Computed values

| Crystal | Symmetry | Functional | Volume [A^3/atom] |
|---|---|---|---|
| trigonal LiTlRuCl6 | No. 149 | r2SCAN+rVV10 | 26 |
| monoclinic In14Sn5S26 | No. 8 | r²SCAN | 23 |